According to DFT (PBEsol), a MoCo2B4(001) slab (Immm) (t_film = 18.5 Å) has a work function of 5.13 eV. According to DFT (PBEsol), the (11-20) surface of SiC (P3m1) (6.2 Å film) (remark: doubtful) has a work function of 4.82 eV. In experiments on SiC (phase not stated), the work function is 3.5 eV (thermionic emission).